Compound, Case, Theory, Remark, Result
hydrogen-terminated silicon (110) with one Si-H bond per top-layer atom, "etch step (*Si)(*SiH)2SiF + H2O(g) → (*Si)(*SiH)SiF(OH) + *SiH2 (H2O breaking the Si-Si chain bond), A_cell = 1.25 nm²", transition-state theory on rev-vdW-DF2//r2SCAN+rVV10, r2SCAN+rVV10 missed its lab check on barriers, "base-10 logarithm of the reaction rate in s⁻¹ per unoccupied site, starting from the gaseous reactant at 1 Torr and 25 °C -23.1; base-10 logarithm of the reaction rate in s⁻¹ per unoccupied site, starting from the gaseous reactant at 1 Torr and 250 °C -12.2; base-10 logarithm of the reaction rate in s⁻¹ per unoccupied site, starting from the gaseous reactant at 1 Torr and 600 °C -6.2; log10 of the forward rate constant (s⁻¹) at 25 °C, starting from the adsorbed reactant -17.2; log10 of the forward rate constant (s⁻¹) at 250 °C, starting from the adsorbed reactant -5.3"
"Ge(100)-(2×1), with one H on each dimer atom", "etch step (*Ge)2(*GeH)GeH + HCl(g) → (*Ge)2(*GeH)GeCl + H2(g) (HCl replacing H), 1.28 nm² cell", transition-state theory on HSE06-D3(BJ)//r2SCAN+rVV10 with a CCSD(T) cluster correction, r2SCAN+rVV10 missed its lab check on barriers, "base-10 logarithm of the reaction rate in s⁻¹ per unoccupied site, starting from the gaseous reactant at 1 Torr and 25 °C -17.5; base-10 logarithm of the reaction rate in s⁻¹ per unoccupied site, starting from the gaseous reactant at 1 Torr and 250 °C -8.3; base-10 logarithm of the reaction rate in s⁻¹ per unoccupied site, starting from the gaseous reactant at 1 Torr and 600 °C -3.3; log10 of the forward rate constant (s⁻¹) at 25 °C, starting from the adsorbed reactant -11.4; log10 of the forward rate constant (s⁻¹) at 250 °C, starting from the adsorbed reactant -1.1"
H/Si0.5Ge0.5(100)-(2×1) at a coverage of one H on each dimer atom, "etch step (*Ge)2(*GeH)SiH + HF(g) → (*Ge)(*GeH)SiHF + *GeH (HF breaking the Si-Ge back bond), Si site, starting coordination 1 H (1.49 Å) + 3 Ge (2.38, 2.39, 2.45 Å), rupture of the 2.39 Å bond, lateral cell area 1.22 nm²", transition-state theory on rev-vdW-DF2//r2SCAN+rVV10, r2SCAN+rVV10 missed its lab check on barriers; one random arrangement of the alloy, "base-10 logarithm of the reaction rate in s⁻¹ per unoccupied site, starting from the gaseous reactant at 1 Torr and 25 °C -17.3; base-10 logarithm of the reaction rate in s⁻¹ per unoccupied site, starting from the gaseous reactant at 1 Torr and 250 °C -8.5; base-10 logarithm of the reaction rate in s⁻¹ per unoccupied site, starting from the gaseous reactant at 1 Torr and 600 °C -3.7; log10 of the forward rate constant (s⁻¹) at 25 °C, starting from the adsorbed reactant -11.6; log10 of the forward rate constant (s⁻¹) at 250 °C, starting from the adsorbed reactant -1.6"
α-quartz SiO2(0001) with 9.7 geminal silanols per nm², "etch step (*O)2SiF2 + NH3(g) → (*O)SiF2(NH2) + *OH (NH3 breaking the Si-O back bond), 1.44 nm² cell", transition-state theory on rev-vdW-DF2//r2SCAN+rVV10, r2SCAN+rVV10 missed its lab check on barriers; a higher saddle may lie on the way, "base-10 logarithm of the reaction rate in s⁻¹ per unoccupied site, starting from the gaseous reactant at 1 Torr and 250 °C -7.5; base-10 logarithm of the reaction rate in s⁻¹ per unoccupied site, starting from the gaseous reactant at 1 Torr and 600 °C -4.0; log10 of the forward rate constant (s⁻¹) at 25 °C, starting from the adsorbed reactant -16.1; log10 of the forward rate constant (s⁻¹) at 250 °C, starting from the adsorbed reactant -4.5; log10 of the forward rate constant (s⁻¹) at 600 °C, starting from the adsorbed reactant 1.6"
β-Si3N4(0001) with 6.0 × 10^14 cm⁻² NH2 and 6.0 × 10^14 cm⁻² NH, "etch step (*N)2Si(OH)2 + HCOOH(g) → (*N)Si(OCHO)(OH)2 + *NH (HCOOH breaking the Si-N back bond; once the site has reacted with 1 H2O; the site also has a dative bond to *NH2), 1.50 nm² slab cell", transition-state theory on rev-vdW-DF2//r2SCAN+rVV10, r2SCAN+rVV10 missed its lab check on barriers, "log10 of the rate per vacant site in s⁻¹ for barrier crossing from the gas phase, 1 Torr and 25 °C -35.6; log10 of the rate per vacant site in s⁻¹ for barrier crossing from the gas phase, 1 Torr and 250 °C -20.2; log10 of the rate per vacant site in s⁻¹ for barrier crossing from the gas phase, 1 Torr and 600 °C -11.8; base-10 logarithm of the forward rate constant in s⁻¹ at 25 °C, with the adsorbed state as the initial state -35.4; base-10 logarithm of the forward rate constant in s⁻¹ at 250 °C, with the adsorbed state as the initial state -15.2; base-10 logarithm of the forward rate constant in s⁻¹ at 600 °C, with the adsorbed state as the initial state -4.4"
H-terminated Si(001)-(2×1) with one subsurface C atom directly below the reaction site, "reaction GeH4(g) + H* → GeH3* + H2(g) (exchange with a surface group; the molecule's Ge atom gives one of its own H atoms to the leaving group, and takes the surface's) at a surface Si atom, in-plane supercell area 2.36 nm²", transition-state theory on ωB97M-V//r2SCAN+rVV10 with a CCSD(T) cluster correction, not checked against measurements, "log₁₀ of the rate of crossing the barrier from the gas, per free site, in s⁻¹, at p = 1 Torr and T = 400 °C -9.8; log₁₀ of the rate of crossing the barrier from the gas, per free site, in s⁻¹, at p = 1 Torr and T = 600 °C -6.3; log₁₀ of the rate of crossing the barrier from the gas, per free site, in s⁻¹, at p = 1 Torr and T = 800 °C -4.1; log₁₀ of the rate of crossing the barrier from the gas, per free site, in s⁻¹, at p = 1 Torr and T = 1000 °C -2.5; base-10 logarithm of the rate constant (s⁻¹) at 400 °C, with the adsorbed state as the initial state -2.4; base-10 logarithm of the rate constant (s⁻¹) at 600 °C, with the adsorbed state as the initial state 1.4"